First-principles data

* Nb$_{14}$WRh [#65], neutral vacancy on the niobium sublattice (site 2 of 6), 32-atom supercell, referenced to the pure elements: MACE-MPA-0 (machine-learned potential) formation energy 2.8 eV